According to RPBE, Nb4C3Hf in #194 (+1.5% biaxial strain in the (0001) plane) has a density of states within about 0.4 eV of the Fermi energy of 0.583 states/eV per atom. At the DFT-PBEsol level, TaCuAl in Amm2 (at 2 GPa) shows a density of states within about 0.4 eV of the Fermi energy of 0.562 states/eV per atom. According to DFT-PBE, Hf3NbO8 in #115 (-1% biaxial strain in the (001) plane) (remark: doubtful: the average over energy may be far from the value at the Fermi level itself, and can even change the other way) has a density of states within about 0.4 eV of the Fermi energy of 0.264 states/eV per atom. At the rev-vdW-DF2 level, ordered PdTe0.5Se1.5 in #7 shows a density of states within about 0.4 eV of the Fermi energy of 0.581 states/eV per atom. According to PBE+D3(BJ), V2WMoS8 in #25 (remark: doubtful) has a density of states within about 0.4 eV of the Fermi energy of 0.459 states/eV per atom. According to DFT (LDA), TaNbMo2C2 in #156 (P3m1 order with 30% unlike pairs) has a density of states within about 0.4 eV of the Fermi energy of 0.382 states/eV per atom and an energy per atom referenced to the P3m1-ordered phase with 40% unlike pairs of 4.598 meV atom⁻¹. At the DFT-PBE level, Fe3Al3Te4O4 in #160 shows a density of states within about 0.4 eV of the Fermi energy of 0.479 states/eV per atom, a near-EF spin polarization of -34.08 % and a largest single-site spin moment (m_max) of 3.041 μB. According to PW91, ferric niobate in #65 (spins ferromagnetic) has a density of states within about 0.4 eV of the Fermi energy of 0.296 states/eV per atom, a near-EF spin polarization of -17.93 % and a largest single-site spin moment (m_max) of 3.818 μB. According to DFT-PBE, Li3Co4O4F3 in #139 (+2% biaxial strain in the (001) plane, other dimensions held) has a density of states within about 0.4 eV of the Fermi energy of 0.688 states/eV per atom, a near-EF spin polarization of -81.75 %, a largest single-site spin moment (m_max) of 2.602 μB, an E_strain of 4.952 meV atom⁻¹ and a mean in-plane stress σ∥ (positive = tensile) of 4.715 GPa. At the DFT-PBEsol level, ZnFe2Se4 in #227 (spins alternating (001) planes) shows a density of states within about 0.4 eV of the Fermi energy of 0.911 states/eV per atom, a near-EF spin polarization of 0.41 % and a largest single-site spin moment (m_max) of 1.279 μB. According to DFT-PBEsol, ZrMnSn2 in #25 (spins alternating (001) planes) has a density of states within about 0.4 eV of the Fermi energy of 0.838 states/eV per atom, a largest single-site spin moment (m_max) of 3.154 μB and an energy relative to the FM-initialized state of 58.83 meV per Mn atom. At the PW91 level, pyrite palladium diselenide (-2% uniaxial strain along [111]) shows a density of states within about 0.4 eV of the Fermi energy of 0.564 states/eV per atom.